## S-decorated Σ3(112)/[1-10] STGB in fcc-Cu, replacing Cu, 3.19 solute atoms per nm²
PBEsol + Landauer transport results
remark: the same calculation in r2SCAN missed its lab check on pure metals' clean boundaries; the solute changed the boundary's structure; may not be converged
specific resistance added to the clean boundary's: 0.387 fΩ m²
specific resistance: 0.491 fΩ m²
mean electron reflection probability: 35.6 %
Landauer conductance per area: 0.7264 ×10¹⁵ S/m²

## Cu at the Σ5 (210)[001] symmetric tilt boundary in body-centred cubic Mo, replacing Mo, 1.13 solute atoms per nm²
PBEsol + Landauer transport results
remark: the same calculation in r2SCAN missed its lab check on pure metals' clean boundaries; may not be converged
specific resistance added to the clean boundary's: -0.034 fΩ m²
specific resistance: 0.874 fΩ m²
mean electron reflection probability: 52.3 %
Landauer conductance per area: 0.5979 ×10¹⁵ S/m²

## Mo at the Σ7 (21-30)[0001] symmetric tilt grain boundary in hcp Ru, substituting for Ru, 1.64 solute atoms per nm²
PBEsol + Landauer transport results
remark: the same calculation in r2SCAN missed its lab check on pure metals' clean boundaries; may not be converged
specific resistance added to the clean boundary's: 0.030 fΩ m²
specific resistance: 0.610 fΩ m²
mean electron reflection probability: 47.1 %
Landauer conductance per area: 0.7723 ×10¹⁵ S/m²

## phosphorus at the Σ3 (111) coherent twin boundary with a [1-10] tilt axis in fcc iridium, replacing Ir, 3.12 solute atoms per nm²
LAK + Landauer transport results
remark: the same calculation in r2SCAN missed its lab check on pure metals' clean boundaries; may not be converged
specific resistance added to the clean boundary's: 0.314 fΩ m²
specific resistance: 0.414 fΩ m²
mean electron reflection probability: 43.4 %
Landauer conductance per area: 1.049 ×10¹⁵ S/m²

## fluorine at a Σ5 coincidence-site-lattice symmetric tilt boundary in fcc Rh, (210) plane and [001] tilt axis, interstitially segregated, 6.19 solute atoms per square nanometre
LAK + Landauer transport results
remark: the same calculation in r2SCAN missed its lab check on pure metals' clean boundaries; the solute changed the boundary's structure
specific resistance added to the clean boundary's: 0.213 fΩ m²
specific resistance: 0.515 fΩ m²
mean electron reflection probability: 55.0 %
Landauer conductance per area: 1.068 ×10¹⁵ S/m²

## Sn_Ni at the Σ5(310)[001] STGB in NiAl (CsCl structure), number of solute atoms per unit GB area = 1.29 nm⁻²
r2SCAN + Landauer transport results
remark: this method missed its lab check on pure metals' clean boundaries; may not be converged
specific resistance added to the clean boundary's: 0.093 fΩ m²
specific resistance: 0.668 fΩ m²
mean electron reflection probability: 40.1 %
Landauer conductance per area: 0.5997 ×10¹⁵ S/m²

## Co at the Σ3 (111)[1-10] symmetric tilt grain boundary in bcc W, interstitial, 2.87 solute atoms per nm²
PBEsol + Landauer transport results
remark: the same calculation in r2SCAN missed its lab check on pure metals' clean boundaries; may not be converged
specific resistance added to the clean boundary's: -0.38 fΩ m²
specific resistance: 1.03 fΩ m²
mean electron reflection probability: 48.9 %
Landauer conductance per area: 0.4747 ×10¹⁵ S/m²

## interstitially C-doped asymmetric Σ75 52.2° (3 -4 0)/(2 -11 10) GB of CsCl-type RuAl, stability rank 3 (of 125 sites, from the most stable down) by ML interatomic potential, 0.75 solute atoms per nm² of area
r2SCAN + Landauer transport results
remark: this method missed its lab check on pure metals' clean boundaries
specific resistance added to the clean boundary's: 0.105 fΩ m²
specific resistance: 1.45 fΩ m²
mean electron reflection probability (incident from the (3 -4 0) grain): 66.2 %
mean electron reflection probability (incident from the (2 -11 10) grain): 66.3 %
Landauer conductance per area: 0.4586 ×10¹⁵ S/m²